r2SCAN+SOC run on rock-salt indium antimonide finished: elastic constant C44 = 12.65 GPa